First-principles data

[RPBE] Σ3 (112)[1-10] symmetric tilt grain boundary in bcc Mo, elongated normal to the grain boundary at 0 K with transverse dimensions constrained, 20-site bicrystal of least width 2.7 Å, boundaries separated by 13 Å, 450 eV plane-wave cutoff, strain based on the clean bicrystal's length, positive values tensile: σ_nn(ε = 18%) = 34.8 GPa, σ_nn(ε = 21%) = 36.7 GPa
[r2SCAN meta-GGA] Σ5 (310)[001] symmetric tilt grain boundary in fcc Cu, elongated normal to the grain boundary at 0 K with transverse dimensions constrained, 40-site bicrystal of least width 3.6 Å, boundaries separated by 12 Å, 450 eV plane-wave cutoff, strain based on the clean bicrystal's length, positive values tensile: σ_nn(ε = 0%) = 1.0 GPa, σ_nn(ε = 3%) = 5.9 GPa, σ_nn(ε = 6%) = 10.0 GPa, σ_nn(ε = 9%) = 12.5 GPa, σ_nn(ε = 12%) = 15.1 GPa, σ_nn(ε = 15%) = 17.3 GPa